Compound & Space group & Functional & Remark & Result \\
\hline
URuSb & P-62m & r2SCAN & the crystal is unstable & energy given off in reacting with ice 3.33 eV per molecule \\
PbFe3Ti4O12 & Im-3 & r2SCAN+U & - & magnetic moment 0.00 μB per atom \\